| Compound | System | Theory | ⁶⁹Ga quadrupole coupling constant [MHz] | Voronoi atomic spin population ρ [electrons] |
|---|---|---|---|---|
| gallium(III) nitride | Nb_Ga, charge +1, spin 1/2, about C1 symmetry, nucleus: Ga with 4 N at 1.92 to 1.97 Å, 3.24 Å from the atom with the most spin | DD-PBE0 on HSE06 geometries | 13.2 | 0.009 |